EAM (force field) gives Ti4Fe (I4/m, tetragonal) (pressure: 3 GPa) a V/N of 16 Å3/atom.